DFT results

Task: estimate the HSE06 + Boltzmann transport with a constant mean free path result for rhombohedral B2 Ca3 Ni7 (space group R-3m, #166) (crystal structure from r2SCAN) (remark: not checked against measurements).
Answer: transverse orbital magnetoresistance Δρ/ρ at Bλ = 100 T nm (averaged over three axes) 3.5 %, transverse orbital magnetoresistance Δρ/ρ at Bλ = 1000 T nm (averaged over three axes) 87 %, longitudinal orbital MR ratio [ρ(B) − ρ(0)]/ρ(0) at Bℓ = 100 T nm, three-axis mean 2.3 % and longitudinal orbital MR ratio [ρ(B) − ρ(0)]/ρ(0) at Bℓ = 1000 T nm, three-axis mean 36 %

Task: estimate the r2SCAN+rVV10 result for wurtzite-type GaN with magnesium substituted on 12.5% and zirconium on 12.5% of the cation sites (zero stress, single Ga36Mg6Zr6N48 SQS, homogeneous polarization switching via the nonpolar h-BN-like phase) (remark: not checked against measurements).
Answer: polarization switching barrier 274.8 meV per formula unit, energy of the polarization-reversed state with respect to the starting state, for a fixed dopant arrangement -2.3 meV per formula unit and c-axis spontaneous polarization, half the polarization change on switching 121.9 μC/cm²